{"formula": "Sb_2 on α-cristobalite SiO₂(101) with 4.9 F/nm²", "case": "lowest form found, unreacted with the surface", "xc": "rev-vdW-DF2", "remark": "the same calculation in r2SCAN+rVV10 missed its lab check", "energy per atom to break the cluster up completely into isolated adatoms on the surface [eV]": 1.62, "dissociation energy for loss of one atom as an isolated adatom [eV]": 3.23, "binding energy per atom relative to free atoms (positive = bound) [eV]": 1.78}
{"formula": "4-atom Rh cluster on the Ir(111) surface", "case": "lowest form found, unreacted with the surface", "xc": "PBEsol", "remark": "the same calculation in r2SCAN+rVV10 missed its lab check; a larger cell may hold a lower, longer shape", "energy per atom to break the cluster up completely into isolated adatoms on the surface [eV]": 0.51, "dissociation energy for loss of one atom as an isolated adatom [eV]": 0.77, "ΔE per atom relative to bulk metal [eV]": 0.89, "binding energy per atom relative to free atoms (positive = bound) [eV]": 5.78, "fragmentation energy into adsorbed clusters of 2 and 2 atoms [eV]": 1.07}
{"formula": "a 3-atom Au cluster on bare TiC(100)", "case": "lowest form found, unreacted with the surface", "xc": "r2SCAN+rVV10", "remark": "this method missed its lab check", "energy per atom to break the cluster up completely into isolated adatoms on the surface [eV]": 0.64, "dissociation energy for loss of one atom as an isolated adatom [eV]": 1.30, "ΔE per atom relative to bulk metal [eV]": 0.74, "binding energy per atom relative to free atoms (positive = bound) [eV]": 3.08}
{"formula": "Rh_6 on clean MgO(100)", "case": "lowest form found, unreacted with the surface", "xc": "PBEsol", "remark": "the same calculation in r2SCAN+rVV10 missed its lab check; the program warned about an electronic state", "energy per atom to break the cluster up completely into isolated adatoms on the surface [eV]": 2.40, "dissociation energy for loss of one atom as an isolated adatom [eV]": 3.21, "ΔE per atom relative to bulk metal [eV]": 2.30, "binding energy per atom relative to free atoms (positive = bound) [eV]": 4.38, "fragmentation energy into adsorbed clusters of 4 and 2 atoms [eV]": 4.89, "fragmentation energy into adsorbed clusters of 3 and 3 atoms [eV]": 5.11}